Simulation summary

Compound; Case; Theory; Remark; Spin-up minus spin-down s-electron count in the atomic PAW sphere [electrons]; p-orbital spin population in the atom's PAW sphere [electrons]; d contribution to the atomic spin moment inside the PAW sphere [electrons]
a-InGaZnO4 (low density, 4.75 g/cc); "In atom (neighbours O at 2.06, 2.11, 2.13, 2.13 and 2.15 Å; nearest metal Ga at 3.10 Å; 2.54 Å from the defect) at an O vacancy (charge +1; the missing O was bonded to 3 In and 1 Ga; nearest metals In at 2.0 Å, In at 2.3 Å, In at 2.5 Å, Ga at 2.7 Å and Zn at 3.5 Å)"; HSE06 on r2SCAN geometries; "a learned potential made the glass; this form is never the stable one in HSE06"; 0.002; 0.001; 0.001